Q: What does ωB97X-D3(BJ) give for gaseous Zr(MeCp)2(OMe)⁻ (singlet, anion of: methoxobis(methylcyclopentadienyl)zirconium) (remark: more diffuse functions might bind the anion more)?
A: The charge on the Zr atom from Hirshfeld population analysis (HPA) is 0.29 e, the Hirshfeld charge on each methylcyclopentadienyl ligand is -0.47 e and the Hirshfeld charge on the methoxy ligand is -0.35 e.

Task: estimate the r2SCAN+rVV10//rev-vdW-DF2 result for adsorbed AlH3(N(CH3)3) on Rh(111) (remark: the same calculation in rev-vdW-DF2 missed its lab check on binding energies; the slab's lower magnetic state isn't used).
Answer: ΔG_ads (harmonic approximation, 200 °C, 10 Pa) -3.35 eV, ΔG_ads (harmonic approximation, 300 °C, 10 Pa) -3.09 eV and ΔG_ads (harmonic approximation, 400 °C, 10 Pa) -2.83 eV

Q: What does PBEsol give for Ruddlesden-Popper Sr3Ti2O7 with 2 Al for Ti and 1 O vacancy in 2 formula units (lowest arrangement found, stress-free, space group Cmmm, the ideal Ruddlesden-Popper cell's axes a ≤ b, single domain at 0 K and fixed strain) (remark: the same calculation in r2SCAN+rVV10 missed its lab check)?
A: The average static dielectric constant is 24.2, the a-axis static dielectric constant is 26.6, the static κ along the b axis is 26.6 and the c-axis static dielectric constant is 19.4.

Task: estimate the rev-vdW-DF2 result for the Cl adatom on Ir(111) (chlorine coverage of 1.7 nm⁻², most stable position).
Answer: maximum atomic displacement d_max in the host 0.08 Å and host-lattice strain energy 0.14 eV

Q: What does r2SCAN on r2SCAN+rVV10 geometries give for a surface Hf atom (bonded to 6 O, and to Cl of the adsorbate; 1.7 Å below the adsorbate-free surface's top heavy atom) beside reacted SiH3Cl (split into SiH3 (on Hf and O) and Cl (on Hf)) on hydroxylated m-HfO2(-111) with terminal and bridging OH coverages of 2.3 and 2.3 nm⁻² (adsorption density 0.76 nm⁻²) (remark: other products may be lower)?
A: The ground-state Bader charge of Hf is 2.65 e and the Bader charge of Hf with the core hole (hole charge included) is 2.77 e.

Task: estimate the optB88-vdW//rev-vdW-DF2 result for chain-C6 adsorbed on Mo(321) (chain-C6: a chain of bare carbon atoms) (remark: the same calculation in rev-vdW-DF2 missed its lab check).
Answer: formation energy referenced to gas-phase CH4 and H2 6.99 eV

Task: estimate the ωB97M-V//ωB97X-D3(BJ) result for the gas-phase dissociation C2H5⁺ → CH3CH + H⁺ (parent molecule: ethyl radical) (remark: not checked against measurements; a ground state's spin is unsure).
Answer: fragmentation energy at 0 K 10.05 eV

Task: estimate the r²SCAN result for tetragonal (P42/nmc) Hf0.5Zr0.5O2 with Sm on 6.25% of the cation sites and compensating vacancies on 1.56% of the O sites (stress-free, one quasi-random Hf15Zr15Sm2O63 cell) (remark: not checked against measurements; the tetragonal cell is distorted, and is tetragonal only on average).
Answer: smallest of the three pseudocubic lattice parameters 5.116 Å, intermediate pseudocubic lattice parameter 5.120 Å and longest pseudocubic lattice parameter 5.204 Å

Q: What does PBEsol (partly with r2SCAN force constants) + T-matrix and Boltzmann transport give for O at the P position in zinc-blende AlP (+1 charge state, O displaced from the lattice site on relaxation, without phonon–carrier scattering) (remark: the same calculation in r2SCAN missed its lab check on dopants that give free carriers; the defect's scattering is probably a little low)?
A: The defect concentration for a 10% reduction in lattice thermal conductivity at 300 K is 6.4e+18 cm⁻³ and the defect concentration for a 50% reduction in lattice thermal conductivity at 300 K is 9.9e+19 cm⁻³.

Task: estimate the HSE06 on r2SCAN geometries result for an In atom (bonded to 5 O; 3.78 Å from the defect) at an O vacancy holding two H (charge +2; as one H on metal and a hydroxyl; the missing O was bonded to 1 In and 3 Zn; nearest metals In at 2.0 Å, Zn at 2.1 Å, Zn at 2.3 Å, Zn at 2.8 Å and Zn at 3.1 Å) in amorphous In-Ga-Zn oxide (In:Ga:Zn = 3:1:1) (remark: such values missed their lab check, which had only other elements; a learned potential made the glass).
Answer: C_Q(¹¹⁵In) 165 MHz

Q: What does HSE06-D3(BJ) on r2SCAN+rVV10 geometries give for a bilayer of GaSe-type In2SSe (S-In-In-Se from the bottom) on InSe in AbbA CaaC stacking (stacking written from the bottom layer up, anion sites capitalized, lattice mismatch fully accommodated by strain) (remark: not checked against measurements)?
A: The electrostatic potential of the top vacuum region relative to the bottom one is 121.4 mV.

Q: What does HSE06 give for Cr at the Al position in α-Al2O3 (spin state with total moment 4 μB for defect charge -1 and 5 μB for defect charge -2) (remark: such values missed their lab check)?
A: The reorganization energy in charge state -1, from the optimized geometry of charge state -2 is 1.84 eV, the Huang–Rhys factor S for relaxation in charge state -1 from the geometry of charge state -2 is 42, the ħΩ (charge -1, -1/-2 configuration coordinate) is 38 meV, the ħΩ (charge -2, -1/-2 configuration coordinate) is 30 meV and the emission FWHM at 0 K for hole capture in charge state -2 is 0.65 eV.